At the LDA level, rhombohedral GaInAu₂Y₄ [R3̄m] (remark: doubtful: it includes the strain energy of another functional's geometry) shows a formation enthalpy of -0.71 eV/atom.